{"formula": "corundum (alumina)", "case": "N-for-O substitution adjacent to a Si-for-Al substitution (N_O–Si_Al), charge +1, spin 1/2, about C1 symmetry, nucleus: Al with 5 O at 1.82 to 1.99 Å and 1 N at 2.16 Å, 2.16 Å from the atom with the most spin", "xc": "PBEsol on HSE06 geometries", "e²qQ/h of ²⁷Al [MHz]": 3.57, "Voronoi spin population of the atom [electrons]": 0.014}
{"formula": "wurtzite AlN", "sg": "P63mc", "case": "B on Al's site next to Si on Al's site, charge 0, spin 1/2, about C1 symmetry, nucleus: Al with 4 N at 1.88 to 1.95 Å, 3.21 Å from the atom with the most spin", "xc": "r²SCAN on HSE06 geometries", "e²qQ/h of ²⁷Al [MHz]": -4.15, "Voronoi spin population of the atom [electrons]": 0.023}
{"formula": "bixbyite yttrium oxide", "case": "Al-for-Y substitution adjacent to an interstitial H atom (Al_Y–H_i), charge 0, spin 1/2, on the Y site with 6 O at a mean 2.28 Å, about C1 symmetry, nucleus: Al with 4 O at 1.85 to 1.89 Å, part of the defect, 4.0 Å from the atom with the most spin", "xc": "PBEsol on HSE06 geometries", "remark": "this charge is never the stable one", "e²qQ/h of ²⁷Al [MHz]": -3.28, "Voronoi spin population of the atom [electrons]": 0.000}
{"formula": "HfZrO4 (HZO)", "sg": "Pc", "case": "Al-for-Zr substitution adjacent to a Ga-for-Hf substitution (Al_Zr–Ga_Hf), polar orthorhombic phase, Hf and Zr in alternate (001) planes, charge -1, spin 1/2, about C1 symmetry, nucleus: Al with 6 O at 1.92 to 2.00 Å, part of the defect, 1.95 Å from the atom with the most spin", "xc": "PBEsol on HSE06 geometries", "remark": "this charge is never the stable one", "e²qQ/h of ²⁷Al [MHz]": 2.92, "Voronoi spin population of the atom [electrons]": -0.006}